Simulation summary

Within PBEsol+D3(BJ), CdHgAsCl (P3m1) is found to have a DOS near EF (about ±0.2 eV) of 0.142 states/eV per atom.
TaMo (Cmmm) (+2.25% biaxial strain in the (100) plane) was studied in PW91, where its DOS near EF (about ±0.2 eV) equals 0.753 states/eV per atom and its avg. Fermi velocity vF equals 6.329 10⁵ m/s.
Pd₅CaSe (palladium calcium selenide) (P4/mmm) was studied in PBEsol, where its DOS near EF (about ±0.2 eV) equals 0.367 states/eV per atom, its modulus of rigidity (Hill average) equals 44.15 GPa, its E_VRH equals 119.0 GPa, its elastic stiffness c11 equals 177.8 GPa, its elastic stiffness c12 equals 119.2 GPa and its elastic stiffness c13 equals 97.75 GPa.
NaZnP (sodium zinc phosphide) (P4/nmm) was studied in PBEsol, where its elastic stiffness c33 equals 78.43 GPa, its elastic stiffness c44 equals 26.28 GPa, its ν_VRH equals 0.254, its longitudinal sound velocity vl (polycrystalline) equals 4.898 km/s, its transverse elastic wave velocity in the polycrystal equals 2.814 km/s and its elastic-constant Debye temperature TD equals 352.9 K.
Within PBEsol, CuPt-ordered In2PAs (R3m) (+1.5% biaxial strain in the (0001) plane) (remark: doubtful: the gap is so narrow that the bands may be crossed or inverted) is found to have a calculated smallest direct gap of 0.039 eV.
Within LDA, PbMgSe₂ (lead magnesium selenide) (R3̄m) is found to have a formation energy per atom of -0.83 eV per atom.
Ge₂As₂Te₅ (P3̄m1) (under biaxial strain of +0.8% in the (0001) plane) was studied in rev-vdW-DF2, where its volume per atom equals 27.8 Å³ per atom.
PbCdSSe (P3m1) was studied in PBEsol (remark: doubtful), where its conduction-band effective mass equals 0.37 m0.
Within PBE, NiGe (nickel germanide) (P2₁3) is found to have a DOS near EF (about ±0.2 eV) of 0.439 states/eV per atom.
HfTaC₂ (hafnium tantalum carbide) (P4̄m2) was studied in PBEsol, where its elastic stiffness c13 equals 164.2 GPa, its elastic stiffness c33 equals 282.3 GPa, its elastic stiffness c44 equals 78.63 GPa, its ν_VRH equals 0.345, its longitudinal sound velocity vl (polycrystalline) equals 5.213 km/s and its transverse elastic wave velocity in the polycrystal equals 2.534 km/s.
CaCo₂Se₄ (calcium cobalt selenide) (Fd3̄m) was studied in WC, where its directionally averaged hole effective mass (harmonic mean) equals 1.768 m0.
LiHV₂O₆ (R3) was studied in PBEsol, where its calculated smallest direct gap equals 2.236 eV.
YScN2 (P4/mmm) (+1.6% uniaxial strain along [110]) was studied in rSCAN, where its calculated band-gap energy equals 0.39 eV.
Within r2SCAN, MgZnO₂ (magnesium zinc oxide) (P6̄m2) is found to have a lattice parameter along the a axis of 3.472 Å, a length of lattice vector c of 4.276 Å, a density of 4.527 g/cm^3 and a mean NN distance of 2.004 Å.
Within LAK, Cd₄Zn₂SSe₅ (P3m1) (under biaxial strain of -0.5% in the (0001) plane) is found to have a conduction-band effective mass of 0.14 m0.
Within MACE-MPA-0 (machine-learned potential), the Mg-Er compound MgEr (Pm3̄m) (remark: without LO-TO splitting) is found to have an ω_max(Γ) of 198 1/cm.
CdZn₂STe₂ (Cm) was studied in Stillinger-Weber (force field), where its volume per atom equals 26.9 Å³ per atom.
Within LDA, MnFe2 (P-3m1) (remark: doubtful: it includes the strain energy of another functional's geometry) is found to have a formation energy per atom of 0.13 eV per atom.
Within LDA, Ag₂H₂PCl (Amm2) (pressurized to 12 GPa) is found to have a DOS near EF (about ±0.2 eV) of 0.065 states/eV per atom.
Within PET-OMat-S (machine-learned potential), Al₂GaNAs₂ (P3m1) is found to have a volume per atom of 19.3 Å³ per atom.
HfNb5N6 (P-6m2) was studied in PBEsol, where its volume per atom equals 10.5 Å³ per atom.
Within r2SCAN+rVV10, R8 Si (R3̄) is found to have a K0 of 89 GPa. When it is measured, the bulk modulus is 108 GPa (Si-XII (r8), pressure derivative fixed at 5, compression).
the Mn-Co-Ni compound Mn₂CoNi (Pmmm) (under biaxial strain of -2% in the (001) plane) was studied in PBEsol, where its longest Mn bond length in the first coordination shell equals 2.527 Å and its strain perpendicular to the (001) plane equals 1.279 %.
Within PBEsol, Mg₂ZnO₃ (magnesium zinc oxide) (P3̄m1) is found to have a formation energy per atom of -2.27 eV per atom.